Simulation summary

Fe2 Ga3 Mn4 (I4/mmm, no. 139), double counting: fixed, bands: r2scan, kelvin: 600, wavelength: 5000
functional: r²SCAN+DMFT at 600 K with a fixed double counting, paramagnetic, from the conductivity under 0.5 eV
plasma energy from the DMFT conductivity integrated up to 0.5 eV: 3.64 eV

Ce2Co2Ge2C (C2/m)
functional: r²SCAN+DMFT at 600 K with a fixed double counting and no 4f levels on trivalent Ce, paramagnetic, from the conductivity under 0.5 eV
plasma energy from the DMFT conductivity integrated up to 0.5 eV: 3.83 eV

L10 MnPd
functional: r²SCAN+DMFT at 600 K with a fixed double counting, paramagnetic, from the conductivity under 0.5 eV
plasma energy from the DMFT conductivity integrated up to 0.5 eV: 3.94 eV

vanadium dioxide(B), double counting: fixed, bands: r2scan, kelvin: 600, wavelength: 633
functional: r²SCAN+DMFT at 600 K with no U on the anions and a fixed double counting, paramagnetic, from the conductivity under 0.5 eV
plasma energy from the DMFT conductivity integrated up to 0.5 eV: 1.97 eV

Er1 Mn4 Si4 Zr1 (P4/mmm, no. 123)
functional: r²SCAN+DMFT at 600 K with a fixed double counting, paramagnetic, from the conductivity under 0.5 eV
plasma energy from the DMFT conductivity integrated up to 0.5 eV: 3.54 eV

B2 FeCo (Pm-3m), j: 1.1, double counting: fixed, bands: r2scan, kelvin: 600, wavelength: 5000
functional: r²SCAN+DMFT at 600 K with J = 1.1 eV and a fixed double counting, paramagnetic, from the conductivity under 0.5 eV
plasma energy from the DMFT conductivity integrated up to 0.5 eV: 4.54 eV

B3 Fe1 Ta1 (Cmcm, no. 63), double counting: fixed, kelvin: 600, wavelength: 555
functional: r²SCAN+DMFT at 600 K with a fixed double counting, paramagnetic, from the conductivity under 0.5 eV
plasma energy from the DMFT conductivity integrated up to 0.5 eV: 3.82 eV

6H-perovskite NaBa3Ru2O9
functional: r²SCAN+DMFT at 600 K with no U on the anions, paramagnetic, from the conductivity under 0.5 eV
plasma energy from the DMFT conductivity integrated up to 0.5 eV: 2.03 eV

O4 Ru1 Sr1 (I4_1/a, no. 88)
functional: r²SCAN+DMFT at 600 K with no U on the anions, paramagnetic, from the conductivity under 0.5 eV
remark: as a metal, which may be false
plasma energy from the DMFT conductivity integrated up to 0.5 eV: 1.51 eV

In2 N2 Nb1 Ti3 (P3m1, no. 156)
functional: r²SCAN+DMFT at 600 K with no U on the anions, paramagnetic, from the conductivity under 0.5 eV
plasma energy from the DMFT conductivity integrated up to 0.5 eV: 4.09 eV

Ga2 Hf1 Mn6 Sn4 (P6/mmm, no. 191)
functional: r²SCAN+DMFT at 600 K with a fixed double counting, paramagnetic, from the conductivity under 0.5 eV
plasma energy from the DMFT conductivity integrated up to 0.5 eV: 3.28 eV

Fe2 La2 N1 Si2 (C2/m, no. 12)
functional: r²SCAN+DMFT at 600 K with no U on the anions and a fixed double counting, paramagnetic, from the conductivity under 0.5 eV
plasma energy from the DMFT conductivity integrated up to 0.5 eV: 3.03 eV

distrontium iridium tetroxide (I4/mmm, no. 139)
functional: r²SCAN+DMFT at 600 K with no U on the anions, paramagnetic, from the conductivity under 0.5 eV
plasma energy from the DMFT conductivity integrated up to 0.5 eV: 2.48 eV